r2SCAN predicts that Ge2 Pt2 Si1 (space group R3m) has an average volume per atom of 21 A^3/atom.
PBEsol predicts that Ti2Fe2Rh2GaAl (space group P-4m2) has a VRH shear modulus G of 116.6 GPa, a Hill-averaged Young's modulus of 296.7 GPa, a single-crystal elastic constant C11 of 373.3 GPa, a single-crystal elastic constant C12 of 134.1 GPa, a single-crystal elastic constant C13 of 142.2 GPa and a single-crystal elastic constant C33 of 365.6 GPa.